Calculated properties

At the r2SCAN on HSE06 geometries level, a V_B center in BN (space group F-43m, cubic) (charge -1, spin 1, about Cs symmetry, nucleus: B with 4 N at 1.51 to 1.60 Å, 3.04 Å from the atom with the most spin, mean of 2 alike) (remark: in a test radical the isotropic part was over 25% off the all-electron value) shows an isotropic hyperfine parameter a for ¹¹B of -4.91 MHz and a dipolar hyperfine coupling T of ¹¹B (A∥ = a_iso + 2T) of 0.96 MHz.